Simulation summary

Formula & Symmetry & Theory & Result \\
\hline
CeVAsO & P4/nmm & r²SCAN & magnitude of CQ(As) 23.2 MHz; As NQR frequency ν_NQR (highest line) 11.8 MHz; zz component of the O electric-field-gradient tensor in its principal axis system 1.03 ×10²¹ V/m²; asymmetry parameter η of the O EFG tensor 0.19; magnitude of CQ(O) 0.637 MHz; O NQR frequency ν_NQR (highest line) 0.190 MHz \\
monoclinic Ca2 Sc1 Te4 Y1 & P2/m & r2SCAN+rVV10 & mean atoms-in-molecules (AIM) charge on Ca 1.41 e; mean atoms-in-molecules (AIM) charge on Y 1.71 e; mean atoms-in-molecules (AIM) charge on Sc 1.55 e; mean atoms-in-molecules (AIM) charge on Te -1.52 e \\
trigonal Ag1 Cl6 Tc1 Tl1 & P3̄1c & r2SCAN+rVV10 shifted to the HSE06 gap & calculated E_onset − Eg 0.09 eV; lowest photon energy with direct absorption coefficient α_dir ≥ 10 μm⁻¹ 2.46 eV; linear absorption coefficient (direct transitions, 589 nm) 0.00 per μm; photovoltaic efficiency limit of a 0.5 μm film from direct optical transitions 14.6 % \\
trigonal Ga2 Ni2 Sc1 Y1 & P3̄m1 & r²SCAN & shortest Ni–Ga distance 2.44 Å; shortest Sc–Ni distance 2.79 Å; shortest Y–Ga distance 3.09 Å \\
tetragonal Ca2 Ni4 Sb3 Zn1 & P4̄m2 & r²SCAN & cell volume per atom 19 Å3/atom \\
monoclinic Ge1 Li1 S3 Sc1 & P2₁/m & r2SCAN+rVV10 shifted to the HSE06 gap & n (λ = 589 nm, E at 33° to a) 2.73; refractive index at 589 nm for light polarized along b 3.14; n at 589 nm along the indicatrix axis 22° from the crystallographic c axis 3.17 \\
CaAuSi2 & P21/m & r²SCAN & bare plasma frequency ωpl 3.57 eV; root-mean-square Fermi velocity 6.67 ×10⁵ m/s; figure of merit ρ0λ 29.0 ×10⁻¹⁶ Ω m²; minimum plasma frequency 2.06 eV; maximum plasma frequency 5.00 eV; best-axis ρλ 15.8 ×10⁻¹⁶ Ω m² \\
triclinic H3 O6 V2 & P1̄ & r2SCAN+U & cell volume per atom 10 Å3/atom \\
cubic K1 Si1 & P4̄3n & r²SCAN & convex hull distance ΔE_hull 0.0 meV per atom; cohesive energy of the solid 2.90 eV atom⁻¹; ρ_calc 1.78 g/cm3 \\
trigonal Ag1 I1 O6 Pt1 & P3̄1c & HSE06 & calculated Eg 2.2 eV \\
cubic Cu6 In1 Sr12 & Im3̄ & r²SCAN & real permittivity ε′ at 633 nm -5.4; imaginary part of the dielectric function at 633 nm 13 \\
Zr3Ni7As4 & C2/m & r²SCAN & CIELAB lightness 76; a* 1; CIELAB b* 1; chroma in the CIE L*a*b* colour space 2 \\